DFT results

TaCa₂ScO₆ [Fm3̄m] / hybrid DFT (HSE06) / formation energy from the elements -3.23 eV atom⁻¹
MoWP₂Sb₂ [Cm], +1.2% biaxial strain parallel to (001) / MACE-MPA-0 (machine-learned potential) / strain energy 3.285 meV atom⁻¹ / average in-plane stress (σxx + σyy)/2 (tensile > 0) 2.450 GPa
Al₃Pd₇ [C2/m] / SevenNet-l3i5 (machine-learned potential) / formation energy from the elements -0.75 eV atom⁻¹
Co2WAl3 [P-4m2] / PBEsol+DMFT / largest local d moment surviving at long times in the paramagnet 0.136 Bohr magnetons / maximum short-time (τ = 0) d-shell moment 1.375 Bohr magnetons / m*/m_band 1.152
PdCo₃Te₈ [C2/m], +0.8% uniaxial deformation along [010] / DFT (r2SCAN) / a 11.12 Å / b 7.744 Å / c 8.643 Å / ρ 7.573 g/cc / mean nearest-neighbor separation 2.560 Å / shortest Co–neighbor distance in the first coordination shell 2.543 Å
PuSi [F-43m] / DFT (LDA) (remark: not the ground state) / formation energy from the elements 0.91 eV atom⁻¹
NbWB2 [Amm2] / hybrid DFT (HSE06) / theoretical band gap 0.00 eV
C4H6O2 [Fdd2] / HSE06+D3 / a 7.599 Å / b 27.06 Å / c 4.237 Å / ρ 1.312 g/cc / mean nearest-neighbor separation 1.078 Å / shortest H–neighbor distance in the first coordination shell 0.992 Å
TiLi₂Cl₆ [P3̄1m] / vdW-DF-C09 / mean atomic volume 19.9 Å3/atom
MoHfSi₂C₄ [P3m1] / HISS / D(E) averaged from about 0.2 eV below to about 0.2 eV above EF 0.136 states/eV per atom
Rh3ReAs4 [Pm] / DFT (r2SCAN) / D(E) averaged from about 0.2 eV below to about 0.2 eV above EF 0.509 states/eV per atom / shear modulus (VRH average) 68.17 GPa / VRH-averaged elastic modulus E 181.3 GPa / νH 0.330 / longitudinal wave velocity of the polycrystalline aggregate 5.053 km s⁻¹ / vt (polycrystal) 2.545 km s⁻¹
AlMoO₂ [R3̄m], under an applied pressure of 8 GPa / mBEEF / D(E) averaged from about 0.2 eV below to about 0.2 eV above EF 0.240 states/eV per atom / mean Fermi speed 6.932 10⁵ m/s
CrMoN2 [Cm], on the lattice of CrNbN2 / DFT-PBEsol / mean nearest-neighbor separation 2.104 Å / ⟨dNN⟩ (Mo site, 6-fold coordination) 2.149 Å
NdScAs [I4/mmm] / r2SCAN+SOC / theoretical band gap 0.00 eV
ZnSiPBi [Cc] / TASK / mh* (harmonic average over directions) 0.178 m0
AlCo₄Ti₃ [P4/mmm] / MACE-MPA-0 (machine-learned potential) / mean atomic volume 12.8 Å3/atom
TaK₂Br₆ [Fm3̄m], -1.5% biaxial strain parallel to (001) / PET-MAD-S 1.6 (machine-learned potential) / strain energy 1.024 meV atom⁻¹ / average in-plane stress (σxx + σyy)/2 (tensile > 0) -0.367 GPa
chalcopyrite TlCuTe₂, shear strain of +2.25% between the [100] and [001] directions / MACE-MPA-0 (machine-learned potential) / strain energy 0.796 meV atom⁻¹ / tangential stress 0.351 GPa
Al₃Ga₃N₅Sb [Pmm2] / DFT (LDA) / theoretical band gap 0.00 eV
antiperovskite AlYb₃C [Pm3̄m] / DFT-PBEsol (remark: doubtful: two programs disagree under PBEsol) / D(E) averaged from about 0.2 eV below to about 0.2 eV above EF 1.580 states/eV per atom
Pt₂TiSSe₅ [Cm] / r2SCAN+D3(BJ) / a 18.37 Å / b 3.629 Å / c 5.764 Å / ρ 7.477 g/cc / mean nearest-neighbor separation 2.467 Å / interaxial angle β in the conventional cell 91.07 °
ZrTiS4 [P2/m], +1.5% biaxial strain in the (100) plane / M08-SO / theoretical minimum direct band gap 3.904 eV
Hf2VS6 [R-3] / r2SCAN+rVV10 (remark: doubtful) / D(E) averaged from about 0.2 eV below to about 0.2 eV above EF 0.357 states/eV per atom
VLuNO [P4/mmm], +3% biaxial strain parallel to (001) / hybrid DFT (HSE06) / net magnetization 0.00 μB per atom